First-principles data

Compound	Symmetry	System	Method	Remark	Formation energy with Fermi level in mid gap [eV]
Zn(NH₃)CO₃	Pna2₁	point defect N_O, 4a position, fractional coordinates 0.01, 0.11, 0.72, equilibrated with the crystal's decomposition phases	r²SCAN+rVV10 with HSE06 band edges	-	1.95
MgSnSb₂	I4̄2d	point defect Sn_Sb, optimal growth conditions for forming the defect	r²SCAN+rVV10 with HSE06 band edges	-	0.93
BaMg₂P₂	P3̄m1	point defect Hᵢ, optimal growth conditions for forming the defect	r²SCAN+rVV10 with HSE06 band edges	-	1.24
Sr3Ta6Si4O26	P-62m	F on O's site, site 3f at 0.78 0 0, in the growth that favours it most	r²SCAN with HSE06 band edges	further charges may be stable	-1.68
CaHfS3	Pnma	Hf on Ca's site, in the growth that favours it most	r²SCAN with HSE06 band edges	-	-0.69
Sr₆ScAl(BO₃)₆	R3̄	point defect N_O, 18f site at (0.03, 0.88, 0.14), most favorable growth conditions for the defect	r²SCAN with HSE06 band edges	-	1.76
MgCd₂ZnO₄	Imma	point defect V_Zn, optimal growth conditions for forming the defect	r²SCAN with HSE06 band edges	-	2.73
c-In₂O₃	-	point defect Sb_In, at (0, 0, 0) on Wyckoff site 8a, growth optimized to form this defect	r²SCAN with HSE06 band edges	further charges may be stable	-2.53
wurtzite AlN	P63mc	S on N's site, in the growth that favours it most	r²SCAN with HSE06 band edges	further charges may be stable	1.13
chalcopyrite ZnGeP2	I-42d	O on P's site, in the growth that favours it most	r²SCAN with HSE06 band edges	-	2.06
Na2Li(NH2)3	P42/m	N vacancy, site 8k at 0.2 0.72 0.34, in equilibrium with the phases into which the crystal would decompose	r²SCAN with HSE06 band edges	further charges may be stable	0.08
K-phase YSiO₂N	C2/c	point defect Mg_Y, site 4e, (x, y, z) = (0, 0.01, 0.25), μ limit with the lowest defect E_form	r²SCAN with HSE06 band edges	further charges may be stable; By its imaginary polar vibration the perfect crystal would distort at 0 K, and these numbers are for the undistorted form	1.47